Simulation summary

(Mg, Hf) co-doped layered hexagonal AlN with 16.7% Mg and 16.7% Hf on the cation sites, layers held flat, pinned to the wurtzite polymorph's (0001) surface mesh, biaxial in-plane strain of +2%, cation disorder from a single Al32Mg8Hf8N48 SQS | r²SCAN+rVV10 | CN_eff(Al) 3.9 | average bond length of Al 1.899 Å | CN_eff(Mg) 4.4 | average bond length of Mg 2.044 Å | CN_eff(Hf) 4.5 | average bond length of Hf 2.053 Å
antipolar orthorhombic (Pbca) HfO2 with Al on 12.5% of the cation sites, Si on 6.25% of the cation sites and compensating vacancies on 3.12% of the O sites, stress-free, one quasi-random Hf26Al4Si2O62 cell | r²SCAN+rVV10 | CN_eff(Al) 5.4 | average bond length of Al 1.931 Å | CN_eff(Hf) 6.5 | average bond length of Hf 2.118 Å | CN_eff(Si) 4.3 | average bond length of Si 1.687 Å
zinc blende AlN with B on 16.7% of the cation sites and Gd on 16.7% of the cation sites, stress-free, one quasi-random Al32B8Gd8N48 cell | r²SCAN+rVV10 | CN_eff(Al) 3.9 | average bond length of Al 1.901 Å | CN_eff(Gd) 4.2 | average bond length of Gd 2.275 Å | CN_eff(B) 3.2 | average bond length of B 1.539 Å